First-principles data

the reaction N(CH3)2* + NH3* → HN(CH3)2* + NH2* on Mo(321) by optB88-vdW//rev-vdW-DF2 (remark: the same calculation in rev-vdW-DF2 missed its lab check) → activation energy E_a (reference: reactants adsorbed separately) 0.92 eV
reaction NH₃* + O* → NH₂* + OH* on the Ru(0001) surface by r2SCAN+rVV10//rev-vdW-DF2 (remark: the same calculation in rev-vdW-DF2 missed its lab check) → activation energy E_a (reference: reactants adsorbed separately) 1.22 eV
reaction BF* + H* → HF* + B* on Rh(211) by r2SCAN+rVV10//rev-vdW-DF2 (remark: the same calculation in rev-vdW-DF2 missed its lab check; the slab's lower magnetic state isn't used) → activation energy E_a (reference: reactants adsorbed separately) 2.03 eV
the reaction Me-amd* + CH3OH* → HMe-amd* + CH3O* on Ir(111), HMe-amd: N,N'-dimethylacetamidine, Me-amd: N,N'-dimethylacetamidinate by RPBE//rev-vdW-DF2 (remark: the top lies below the separated reactants or products) → activation energy E_a (reference: reactants adsorbed separately) 0.63 eV